Calculated properties

Formula  System  Theory  Remark  Result
gaseous InBr3(NHMe2)  -  PBE0-D3(BJ)  -  In-Br distance (centre to ligand) 2.476 Å; In-N distance (centre to ligand) 2.281 Å; intrinsic atomic orbital charge on the central In 0.77 e; Bader charge on the central In 1.49 e
second activated complex formed when an aqueous OH⁻ ion cleaves the gallium–arsenic bond of the GaAs model compound Ga(OH)2(H2O)-AsH2  3 further explicit waters, etchant at 1 mol/L, hydrolysis; at this point: H transfer  ωB97M-V/SMD//B3LYP-D4  -  intrinsic atomic orbital charge on the central Ga 1.36 e; intrinsic atomic orbital charge on the leaving As -0.44 e
Rh(cyclo[CH2CHCHCHCHCH])(MeCp) adsorbed on Rh(111)  -  optB88-vdW//rev-vdW-DF2  the same calculation in rev-vdW-DF2 missed its lab check  formation energy (against Rh(s), CH4(g) and H2(g)) 9.95 eV
gaseous Ru(CNMe)⁻  doublet, anion of: (methyl isocyanide)ruthenium  r2SCAN-D4//ωB97X-D3(BJ)  -  electronic energy of the quartet relative to the doublet 0.53 eV